water-solvated [Al(C6H5O7)(H2O)3] complex, octahedral, singlet, ligand bound by 1 alcohol O and 2 carboxyl O, protonated at carboxyl O; ligand, in any protonation state: citrate by B3LYP-D4/C-PCM with no outer waters → bond length from Al to the ligand's alcohol O 1.819 Å, shortest Al–O bond distance to the ligand's carboxyl O 1.873 Å, longest bond distance between Al and a carboxyl O of the ligand 1.890 Å, shortest Al–O_w bond distance 1.932 Å, max. aluminum–water bond length r(Al–O_w) 1.963 Å
[Al(C4H4O6)(H2O)4]+ in aqueous media, octahedral, singlet, ligand bound by 1 alcohol O and 1 carboxyl O, protonated at alcohol O and carboxyl O; ligand, in any protonation state: L-tartrate by B3LYP-D4/C-PCM with no outer waters → bond length from Al to the ligand's alcohol O 1.815 Å, length of the bond between Al and the carboxyl O of the ligand 1.874 Å, shortest Al–O_w bond distance 1.925 Å, max. aluminum–water bond length r(Al–O_w) 1.953 Å